Calculated properties

Q: What does DFT-PBEsol give for a sheet of SnMoS2Se2 (remark: doubtful)?
A: The mean density of states in a window of roughly ±0.2 eV centred on EF is 0.415 states/eV per atom.

Q: What does DFT-PBE give for MnFeB8 [P2/m, #10] (-1% uniaxial deformation along [001])?
A: The mean density of states in a window of roughly ±0.2 eV centred on EF is 0.176 states/eV per atom, the spin polarization ratio near the Fermi energy is -14.07 %, the largest single-site spin moment (m_max) is 0.489 Bohr magnetons, the strain energy per atom is 1.843 meV atom⁻¹ and the applied uniaxial stress (σ > 0 for tension) is -8.450 GPa.

Task: estimate the DFT-PBE result for ordered W0.2Mo0.8 [I4/mmm, #139].
Answer: mean density of states in a window of roughly ±0.2 eV centred on EF 0.941 states/eV per atom

Task: estimate the SCAN result for Bi2RuAlO6 [P4/mmm, #123].
Answer: mean density of states in a window of roughly ±0.2 eV centred on EF 0.469 states/eV per atom

Q: What does DFT (r2SCAN) give for a two-dimensional crystal of CeLaTe6 (+0.5% in-plane biaxial strain) (remark: doubtful)?
A: The mean density of states in a window of roughly ±0.2 eV centred on EF is 0.335 states/eV per atom, the spin polarization ratio near the Fermi energy is 43.71 % and the largest single-site spin moment (m_max) is 0.874 Bohr magnetons.

Task: estimate the r2SCAN+rVV10 result for CoNiGeSi [P2_1, #4] (under biaxial strain of -1.5% in the (010) plane).
Answer: mean density of states in a window of roughly ±0.2 eV centred on EF 0.447 states/eV per atom

Q: What does MS2 give for BaSbPO2 [P4/mmm, #123]?
A: The mean density of states in a window of roughly ±0.2 eV centred on EF is 0.442 states/eV per atom.

Q: What does PBE+D3(BJ) give for ordered In0.5Ga0.5As0.25P0.75 [Imm2, #44] (under 0.5 GPa pressure)?
A: The mean density of states in a window of roughly ±0.2 eV centred on EF is 0.350 states/eV per atom.

Task: estimate the DFT (LDA) result for rock-salt YSb [Fm-3m].
Answer: mean density of states in a window of roughly ±0.2 eV centred on EF 0.147 states/eV per atom, Hill-averaged shear modulus GH 41.14 GPa, Hill Young's modulus EH 103.7 GPa, elastic constant C11 180.2 GPa, elastic constant C12 18.07 GPa and elastic constant C44 25.16 GPa

Q: What does DFT-PBE give for AuAgZn2 [Fm-3m, #225] (cell parameters taken from AuCuZn2)?
A: The mean density of states in a window of roughly ±0.2 eV centred on EF is 0.228 states/eV per atom and the mean Fermi velocity ⟨vF⟩ is 14.54 10⁵ m/s.

Task: estimate the rev-vdW-DF2 result for TiMoAgCu2 [I4mm, #107].
Answer: mean density of states in a window of roughly ±0.2 eV centred on EF 0.939 states/eV per atom

Q: What does WC give for TiCrNb2N4 [P3m1, #156] (under 2.5 GPa pressure)?
A: The mean density of states in a window of roughly ±0.2 eV centred on EF is 0.437 states/eV per atom, the spin polarization ratio near the Fermi energy is -2.52 % and the largest single-site spin moment (m_max) is 1.528 Bohr magnetons.

Q: What does DFT-PBEsol give for NbWAsP3 [Cm, #8] (under biaxial strain of -1.2% in the (001) plane)?
A: The mean density of states in a window of roughly ±0.2 eV centred on EF is 0.367 states/eV per atom, the strain energy per atom is 4.467 meV atom⁻¹ and the half-trace of the in-plane stress tensor (compression negative) is -3.849 GPa.

Q: What does DFT (LDA) give for TiRuCN [R3m]?
A: The mean density of states in a window of roughly ±0.2 eV centred on EF is 0.703 states/eV per atom and the mean Fermi velocity ⟨vF⟩ is 2.300 10⁵ m/s.

Q: What does DFT (r2SCAN) give for cubic BaNbO3?
A: The mean density of states in a window of roughly ±0.2 eV centred on EF is 0.250 states/eV per atom.

Q: What does DFT-PBEsol give for Hf2RuNiSi2 [R-3m, #166] (remark: doubtful)?
A: The mean density of states in a window of roughly ±0.2 eV centred on EF is 0.277 states/eV per atom.

Q: What does DFT-PBEsol give for ordered Zr0.5Ti0.5Si0.5Ge0.5 [Pm, #6] (under biaxial strain of -0.75% in the (001) plane)?
A: The mean density of states in a window of roughly ±0.2 eV centred on EF is 0.278 states/eV per atom, the strain energy per atom is 1.770 meV atom⁻¹ and the half-trace of the in-plane stress tensor (compression negative) is -1.955 GPa.

Task: estimate the DFT-PBE result for NiCuAl2 [P-6m2, #187].
Answer: mean density of states in a window of roughly ±0.2 eV centred on EF 0.389 states/eV per atom, intraband plasma frequency ωp (isotropic average) 6.054 eV, in-plane Drude plasma frequency 5.449 eV, Drude plasma frequency for light polarized along c 7.111 eV, bulk resistivity × MFP, directional mean 10.38 10⁻¹⁶ Ω m² and ρλ perpendicular to the c-axis 10.59 10⁻¹⁶ Ω m²

Task: estimate the DFT-PBEsol result for RbKRhF6 [F-43m, #216] (+1.5% uniaxial deformation along [001]).
Answer: mean density of states in a window of roughly ±0.2 eV centred on EF 0.801 states/eV per atom, spin polarization ratio near the Fermi energy -99.38 % and largest single-site spin moment (m_max) 0.685 Bohr magnetons

Q: What does DFT-PBE give for Ru2PdIrSi2 [P-6m2, #187]?
A: The mean density of states in a window of roughly ±0.2 eV centred on EF is 0.917 states/eV per atom.

Q: What does DFT-PBEsol give for Fe3Co3Pb2C2 [Pmmm, #47]?
A: The mean density of states in a window of roughly ±0.2 eV centred on EF is 1.057 states/eV per atom, the spin polarization ratio near the Fermi energy is -14.99 % and the largest single-site spin moment (m_max) is 1.530 Bohr magnetons.

Task: estimate the revPBE+D3 result for ordered Cd0.375Mg0.625 [Pmm2, #25].
Answer: mean density of states in a window of roughly ±0.2 eV centred on EF 0.329 states/eV per atom

Task: estimate the DFT (r2SCAN) result for L12 Ni3Ge (remark: doubtful).
Answer: mean density of states in a window of roughly ±0.2 eV centred on EF 0.509 states/eV per atom

Task: estimate the DFT (r2SCAN) result for ZnAl2SiO6 [P4/mmm, #123].
Answer: mean density of states in a window of roughly ±0.2 eV centred on EF 0.114 states/eV per atom

Task: estimate the DFT-PBEsol result for MgCuO2 [P3m1, #156] (remark: doubtful).
Answer: mean density of states in a window of roughly ±0.2 eV centred on EF 0.601 states/eV per atom, spin polarization ratio near the Fermi energy -29.75 % and largest single-site spin moment (m_max) 0.416 Bohr magnetons

Q: What does DFT (LDA) give for ZrTa [P-3m1, #164]?
A: The mean density of states in a window of roughly ±0.2 eV centred on EF is 1.635 states/eV per atom and the mean Fermi velocity ⟨vF⟩ is 2.759 10⁵ m/s.

Task: estimate the SCC-DFTB (tight binding) result for silicon (Si) [Pm-3m, #221].
Answer: mean density of states in a window of roughly ±0.2 eV centred on EF 0.498 states/eV per atom and mean Fermi velocity ⟨vF⟩ 11.03 10⁵ m/s

Q: What does DFT (r2SCAN) give for Nb2CAs MAX phase (under biaxial strain of +1.5% in the (0001) plane)?
A: The mean density of states in a window of roughly ±0.2 eV centred on EF is 0.315 states/eV per atom, the strain energy per atom is 6.761 meV atom⁻¹ and the half-trace of the in-plane stress tensor (compression negative) is 5.170 GPa.

Q: What does DFT-PBEsol give for RuCo [Pm, #6] (+1.5% biaxial strain in (001), no Poisson relaxation)?
A: The mean density of states in a window of roughly ±0.2 eV centred on EF is 1.391 states/eV per atom, the spin polarization ratio near the Fermi energy is -11.30 %, the largest single-site spin moment (m_max) is 1.545 Bohr magnetons, the strain energy per atom is 11.38 meV atom⁻¹ and the half-trace of the in-plane stress tensor (compression negative) is 9.691 GPa.

Q: What does DFT-PBEsol give for ZnB4In [Pmmm, #47]?
A: The mean density of states in a window of roughly ±0.2 eV centred on EF is 0.147 states/eV per atom.

Task: estimate the DFT (LDA) result for NbReS2Se2 [P-6m2, #187].
Answer: mean density of states in a window of roughly ±0.2 eV centred on EF 0.740 states/eV per atom

Q: What does SCAN give for Ba2RuNbO6 [P4/mmm] (at 1.5 GPa)?
A: The mean density of states in a window of roughly ±0.2 eV centred on EF is 0.271 states/eV per atom, the spin polarization ratio near the Fermi energy is 7.90 % and the largest single-site spin moment (m_max) is 0.106 Bohr magnetons.